Computed values

According to PBEsol on r²SCAN+rVV10 geometries, the Ta(110)/w-AlN(0001)/Ta(110) capacitor in short circuit (8 cation planes thick, bcc Ta strained to fit the film, abrupt single-domain model) (remark: the same calculation in HSE06 missed its lab check) has an n-type Schottky barrier with polarisation pointing away from the interface of 1.71 eV, a Schottky barrier for electrons Φ_Bn (P toward the contact) of 2.25 eV, a hole SBH at the interface on the tail side of the polarization vector of 2.53 eV and a hole injection barrier at the electrode to which the polarization points of 1.99 eV.

At the HSE06 band edges on the r²SCAN+rVV10 line-up level, the Cu(001)/w-AlN(0001)/Cu(001) capacitor in short circuit (8 cation planes thick, fcc Cu strained to fit the film, abrupt single-domain model) (remark: this method missed its lab check; the electrode is strained by up to 6.4%) shows an n-type Schottky barrier with polarisation pointing away from the interface of 3.59 eV, a Schottky barrier for electrons Φ_Bn (P toward the contact) of 2.73 eV, a hole SBH at the interface on the tail side of the polarization vector of 2.05 eV and a hole injection barrier at the electrode to which the polarization points of 2.92 eV.